vanadium(III) bromide, sheet
functional: r²SCAN
remark: doubtful: the cells may be in different spin or electronic states, so their differences needn't come from the stated change
maximum spin magnetic moment on a single atom: 2.022 Bohr magnetons

Sc5RuPd4 intermetallic (P4/mmm)
functional: MS0
average DOS within approximately ±0.2 eV of the Fermi level: 0.480 states/eV per atom

CrZn12 intermetallic (Im-3)
functional: PET-OMat-S (machine-learned potential)
remark: not the ground state
heat of formation: 0.07 eV/atom

Fe2Rh3Ge (P-3m1)
functional: GGA-PBEsol
average DOS within approximately ±0.4 eV of the Fermi level: 0.951 states/eV per atom
spin polarization near E_F: -61.76 %
maximum spin magnetic moment on a single atom: 2.975 Bohr magnetons